* Mg3SeO6 (R-3, No. 148): r²SCAN mean on site force constant (Mg) 172 N/m, mean on site force constant (Se) 726 N/m, mean on site force constant (O) 254 N/m
* Al2SrSe4 (Cccm, No. 66): r²SCAN Frohlich coupling (hole) 1.8, Frohlich coupling (electron) 1.5
* LaPd4In2 (I4/mmm): r²SCAN superconducting temperature at other mu star (0.10) 0.34 K, superconducting temperature at other mu star (0.16) 0.00 K
* ZrCs2F6 (P-3m1, No. 164): r²SCAN vibrational free energy (50 K) 37 meV/atom, vibrational free energy (100 K) 31 meV/atom, vibrational free energy (200 K) 9 meV/atom, vibrational free energy (298 K) -23 meV/atom, vibrational free energy (600 K) -162 meV/atom, vibrational free energy (1000 K) -405 meV/atom
* CsAs3O8 (C2/c, No. 15), at 600 K: r²SCAN lattice thermal conductivity 1.6 W/(m K), isotopically pure lattice thermal conductivity 1.6 W/(m K), lattice thermal conductivity in 100 nm grains 1.4 W/(m K), lattice thermal diffusivity 0.61 mm²/s, isochoric heat capacity 2.53 MJ/(m³ K), heat capacity weighted anharmonic linewidth percent of frequency 4.1
* InGeS3 (P-31m, No. 162), at 300 K: r2SCAN+rVV10 lattice thermal conductivity 5.4 W/(m K), isotopically pure lattice thermal conductivity 5.4 W/(m K), lattice thermal conductivity in 100 nm grains 3.1 W/(m K), lattice thermal diffusivity 3.2 mm²/s, isochoric heat capacity 1.66 MJ/(m³ K), heat capacity weighted anharmonic linewidth percent of frequency 2.0
* orthorhombic PdSe2 (Pbca, No. 61), at 600 K: r2SCAN+rVV10 median speed (heat carriers along the worst direction) 0.96 km/s, median lifetime (heat carriers along the worst direction) 24 ps
* Zr6Ba2BCl17 (I4/m, No. 87): r2SCAN+rVV10 and r2SCAN electron Frohlich coupling 5.69, hole Frohlich coupling 9.19, mean longitudinal polar phonon 18 meV